a (001) superlattice of perovskite SrTiO3 and CaTiO3, 1 and 1 cation planes in turn, stress-free | DFT-LDA (remark: not checked against measurements) | energy relative to 0.5 perovskite SrTiO3 + 0.5 perovskite CaTiO3 69.3 meV per formula unit